Calculated properties

r2SCAN+rVV10 run on isolated slab with 8 metal-atom layers built from bulk ferroelectric Pca21 ZrO2 in the (101) orientation, polar axis ∥ c, biaxial strain ε = +1.5%, uncapped (remark: not checked against measurements; it may have no barrier to the lower form; only metastable) finished: average Bader charge per cation in cation layer 1 from the P+ surface = 2.59 e, average Bader charge per cation in cation layer 2 from the P+ surface = 2.67 e, average Bader charge per cation in cation layer 3 from the P+ surface = 2.68 e, average Bader charge per cation in cation layer 4 from the P+ surface = 2.68 e, average Bader charge per cation in cation layer 5 from the P+ surface = 2.69 e, average Bader charge per cation in cation layer 6 from the P+ surface = 2.68 e
r2SCAN+rVV10 run on free-standing (112)-oriented anatase TiO2 film (I41/amd, 6 cation layers thick), 1 O per face in a 29 Å² surface unit cell, each replaced with 2 Cl (remark: not checked against measurements) finished: mean cation Bader charge QB in cation layer 1 from the surface, averaged over the upper and lower faces = 2.22 e, mean cation Bader charge QB in cation layer 2 from the surface, averaged over the upper and lower faces = 2.35 e, mean cation Bader charge QB in cation layer 3 from the surface, averaged over the upper and lower faces = 2.35 e